Simulation summary

At the r2SCAN+U linear response level, KFePdF6 (space group F-43m) (transition: Curie) shows a mean-field TC from linear-response exchange parameters of 700 K, a linear-response Curie–Weiss temperature ΘCW of -417 K, an energy width of the spin-wave dispersion from a linear-response (LR) calculation of 214 meV and a spin-wave stiffness D from linear response of 755 meV Å².
According to HSE06+D3, LiAuS (space group Cmme) has a calculated energy band gap of 1.90 eV.
According to r²SCAN, Tl2PtCl4 (space group P4/mmm) has a formation enthalpy of -0.97 eV per atom.
According to PBE0, K2C3O4F6 (space group C2/m) has a calculated energy band gap of 7.99 eV.
At the r²SCAN level, Th3Ir2AuAl3 (space group P-62m) (no spin) shows a V/N of 21.3 Å³/atom.
According to r2SCAN+rVV10, RaBiO2Br (space group Cmcm) has a formation enthalpy of -2.13 eV per atom.
According to PBE, Sb3AsO6 (space group P2_1) has a V/N of 19.6 Å³/atom.
At the r²SCAN level, La5Sb3As (space group P63/mcm) shows a magnetic moment per atom of 0.27 μB/atom.
At the HSE06 level, K2Pb2S3 (space group I2_13) shows a calculated energy band gap of 2.17 eV.
According to r2SCANh, LaYS3 (space group Pnma) has a formation enthalpy of -2.52 eV per atom.
At the PBE level, LaCo2 (space group P6/mmm) shows a maximum atomic magnetic moment μ_max of 0.93 μ_B, a saturation magnetization of 0.00 T, an absolute spin polarisation at the Fermi level of 0.0 % and an E(lowest non-FM order) − E(FM) of -3 meV per magnetic atom.
According to r²SCAN, AlP (space group Cmc21) has a formation enthalpy of -0.63 eV per atom. Experimentally, AlP (F-43m) has a formation enthalpy of -166.5 kJ/mol (single crystal, 298 K).
At the r²SCAN level, UPS (space group Imma) shows a density of 8.22 g cm⁻³, a formation energy with respect to competing phases of -88 meV/atom, a cohesive energy per atom of 5.43 eV per atom and an electronic density of states at the Fermi level N(EF) of 0.51 per eV per atom.
According to r2SCAN+rVV10, CrVF5 (space group C2/c) has a calculated energy band gap of 0.64 eV.
At the r²SCAN level, Be2FeO3 (space group Cm) shows a V/N of 8.2 Å³/atom.
According to r2SCAN+U, Na2Lu2FeO5 (space group C2/m) has a magnetic moment per atom of 0.00 μB/atom.
At the r²SCAN level, NiS2 (space group Pnnm) shows a bulk modulus B of 94 GPa. When NiS2 (vaesite, Pa-3) is measured, the bulk modulus is 109 GPa (linear P-V fit to 4 GPa, static compression).
At the r²SCAN level, Nb2B3 (space group Cmcm) shows a magnetic moment per atom of 0.00 μB/atom.
At the r²SCAN level, CaMnO4 (space group I4_1/a) shows a maximum atomic magnetic moment μ_max of 0.81 μ_B, a saturation magnetization of 0.16 T, an absolute spin polarisation at the Fermi level of 100 % and an E(lowest non-FM order) − E(FM) of 4 meV per magnetic atom.
According to r²SCAN, TlBa2NbO6 (space group Fm-3m) has a density of 7.40 g cm⁻³, a formation energy with respect to competing phases of -25 meV/atom and a cohesive energy per atom of 5.56 eV per atom.
According to r²SCAN, LiCa2Al (space group Fm-3m) has a density of 1.71 g cm⁻³, a formation energy with respect to competing phases of -6 meV/atom, a cohesive energy per atom of 2.50 eV per atom and an electronic density of states at the Fermi level N(EF) of 0.63 per eV per atom.
At the PBE level, Eu2SeS (space group R-3m) shows a calculated energy band gap of 0.00 eV.
At the r²SCAN level, MgMnVTe3 (space group Pmmn) shows a magnetic moment per atom of 0.00 μB/atom.
At the PBE level, GdTiC2 (space group R-3m) shows a formation enthalpy of -0.22 eV per atom.
According to r²SCAN, GdAu (space group Cmcm) has a modulus of rigidity of 24 GPa and a Young's modulus E of 65 GPa.
At the r2SCAN+rVV10 level, PbB2O3F2 (space group P3) shows a V/N of 9.9 Å³/atom.
According to r²SCAN, CaCu4Au (space group F-43m) has a density of 9.18 g cm⁻³, a formation energy with respect to competing phases of 77 meV/atom, a cohesive energy per atom of 3.72 eV per atom and an electronic density of states at the Fermi level N(EF) of 0.45 per eV per atom.
According to r²SCAN, YCoC (space group P4_2/mmc) has a density of 5.79 g cm⁻³ and an electronic density of states at the Fermi level N(EF) of 0.50 per eV per atom.
At the r²SCAN level, CsSc2AsS2 (space group P-3m1) shows a V/N of 24.2 Å³/atom.
At the r2SCAN+U level, BaFeGe2O6 (space group C2/c) shows a maximum atomic magnetic moment μ_max of 3.43 μ_B, a saturation magnetization of 0.00 T and an E(lowest non-FM order) − E(FM) of -4 meV per magnetic atom.
According to HSE06, ZrNI (space group P2_1/c) has a calculated energy band gap of 2.50 eV.
According to r2SCAN+rVV10, Na2Be2GeSe (space group Pmm2) has a density of 3.06 g cm⁻³, a formation energy with respect to competing phases of 291 meV/atom, a cohesive energy per atom of 3.14 eV per atom and an electronic density of states at the Fermi level N(EF) of 0.15 per eV per atom.